DFT results

Crystal & Space group & Case & Method & Result & measured \\
\hline
C18H8N4Te2 & C2/m & +2% biaxial strain in the (001) plane & rVV10 & average DOS within approximately ±0.4 eV of the Fermi level 0.147 states/eV per atom; strain energy E_s 0.877 meV/atom; mean in-plane stress σ_∥ (positive = tensile) 0.621 GPa & - \\
Ni3Ag6InSb & Cm & uniaxial strain ε = -0.5% along [010] & PBEsol & average DOS within approximately ±0.4 eV of the Fermi level 0.518 states/eV per atom; strain energy E_s -0.001 meV/atom; axial stress under uniaxial loading (tensile positive) -0.152 GPa & - \\
RhCo3Ni2Ga6 & I4/mmm & - & mBEEF & average DOS within approximately ±0.4 eV of the Fermi level 0.319 states/eV per atom; spin polarization near the Fermi level 13.62 %; maximum spin magnetic moment on a single atom 1.192 μB & - \\
ZrNbC & P-3m1 & external pressure of 2.5 GPa & AM05 & average DOS within approximately ±0.4 eV of the Fermi level 0.738 states/eV per atom & - \\
ZrMn2Zn3 & P4/mmm & - & r²SCAN & average DOS within approximately ±0.4 eV of the Fermi level 0.486 states/eV per atom; maximum spin magnetic moment on a single atom 3.657 μB & - \\
V6Ru7 & R-3m & - & LAK & average DOS within approximately ±0.4 eV of the Fermi level 1.026 states/eV per atom & - \\
Y5S6 & C2/m & +3.38% shear deformation between [010] and [001] & MS-PBEl & average DOS within approximately ±0.4 eV of the Fermi level 0.351 states/eV per atom & - \\
ε-elemental iron & - & 120° spiral magnetic order & WC & average DOS within approximately ±0.4 eV of the Fermi level 1.243 states/eV per atom; maximum spin magnetic moment on a single atom 0.080 μB & Fe (γ, Fm-3m): ordered moment 0.7 μB (for Fe, neutron diffraction) \\
ordered Nb3In0.25Al0.75 & Pmmm & uniaxial strain ε = -1.5% along [010] & PBEsol & average DOS within approximately ±0.4 eV of the Fermi level 1.212 states/eV per atom; strain energy E_s 2.404 meV/atom; axial stress under uniaxial loading (tensile positive) -2.672 GPa & - \\
Bi3RuTi2O9 & C2/m & - & PBEsol & average DOS within approximately ±0.4 eV of the Fermi level 0.351 states/eV per atom & - \\
Nb3Mn5Co3Ga & P3m1 & - & optB86b-vdW & average DOS within approximately ±0.4 eV of the Fermi level 1.233 states/eV per atom & - \\
Cr6FePd5 & Immm & - & r²SCAN & average DOS within approximately ±0.4 eV of the Fermi level 1.176 states/eV per atom; spin polarization near the Fermi level 21.02 %; maximum spin magnetic moment on a single atom 2.986 μB & - \\
NiPtRu6 & P4/nmm & - & PBEsol & average DOS within approximately ±0.4 eV of the Fermi level 1.158 states/eV per atom & - \\
Cs2NiRhS4 & P2/c & uniaxial strain ε = -2% along [010] & r²SCAN+rVV10 & average DOS within approximately ±0.4 eV of the Fermi level 0.291 states/eV per atom; spin polarization near the Fermi level 92.79 %; maximum spin magnetic moment on a single atom 0.958 μB & - \\
BaCoC2O6 & R-3m & no spin & PBEsol & average DOS within approximately ±0.4 eV of the Fermi level 0.401 states/eV per atom; E − E(FM start) 680.1 meV per Co atom & - \\
CoNi7Si2Ge2 & Pm & -2% equibiaxial strain in (010) & r²SCAN & average DOS within approximately ±0.4 eV of the Fermi level 0.458 states/eV per atom; strain energy E_s 7.604 meV/atom; mean in-plane stress σ_∥ (positive = tensile) -5.723 GPa & - \\
Ga7As3Bi4 & R3m & - & r²SCAN & average DOS within approximately ±0.4 eV of the Fermi level 0.078 states/eV per atom & - \\
NbMoSi2C4 & P3m1 & ordered P3m1 structure with 40% unlike-atom pairs & WC & average DOS within approximately ±0.4 eV of the Fermi level 0.471 states/eV per atom & - \\
IrCo11 & P-62m & - & PBEsol & average DOS within approximately ±0.4 eV of the Fermi level 1.029 states/eV per atom; spin polarization near the Fermi level -36.45 %; maximum spin magnetic moment on a single atom 1.742 μB & - \\
Ba2PbScTi2O9 & P-3m1 & - & mBEEF & average DOS within approximately ±0.4 eV of the Fermi level 0.563 states/eV per atom & - \\
ordered V3Al0.5Ga0.5 & P-4m2 & -0.5% equibiaxial strain in (001) & r²SCAN & average DOS within approximately ±0.4 eV of the Fermi level 1.181 states/eV per atom; spin polarization near the Fermi level -12.94 %; maximum spin magnetic moment on a single atom 0.648 μB & - \\
Hf2TaTiCr8 & P-4m2 & - & r²SCAN & average DOS within approximately ±0.4 eV of the Fermi level 0.563 states/eV per atom; shear modulus (VRH average) 83.71 GPa; Hill Young's modulus E_H 222.6 GPa; elastic stiffness constant C11 334.8 GPa; elastic stiffness constant C12 149.1 GPa; elastic stiffness constant C13 170.4 GPa & - \\
Ag3CuBr8 & R-3m & - & N12 & average DOS within approximately ±0.4 eV of the Fermi level 0.989 states/eV per atom & - \\
La2CuO4 (lanthanum copper oxide) & Cmce & - & AM05 & average DOS within approximately ±0.4 eV of the Fermi level 0.150 states/eV per atom & - \\
Ti2Pt3S4Se6 & P3m1 & external pressure of 2 GPa & r²SCAN+D3(BJ) & average DOS within approximately ±0.4 eV of the Fermi level 0.299 states/eV per atom & - \\
IrGe4 & P3_121 & - & PBEsol & average DOS within approximately ±0.4 eV of the Fermi level 0.247 states/eV per atom & - \\
Au2GeO3 & P21/m & - & LDA & average DOS within approximately ±0.4 eV of the Fermi level 0.158 states/eV per atom & - \\
C18H10Cl2P2O4 & P2_1/c & - & TASK & average DOS within approximately ±0.4 eV of the Fermi level 0.074 states/eV per atom & - \\
Mn6B2Si & Immm & - & v2-sregTM & average DOS within approximately ±0.4 eV of the Fermi level 1.077 states/eV per atom & - \\
Cd3Y4Fe2 & P2/m & AFM, alternating (010) planes & SCAN+rVV10 & average DOS within approximately ±0.4 eV of the Fermi level 0.751 states/eV per atom; maximum spin magnetic moment on a single atom 1.932 μB & - \\
Y2Cu4Sb5 & I4/mmm & - & r²SCAN+rVV10 & average DOS within approximately ±0.4 eV of the Fermi level 0.286 states/eV per atom & - \\
Mn5SeTe4 & I-4m2 & spins ferromagnetic & PBEsol & average DOS within approximately ±0.4 eV of the Fermi level 0.646 states/eV per atom; spin polarization near the Fermi level -56.36 %; maximum spin magnetic moment on a single atom 4.386 μB & - \\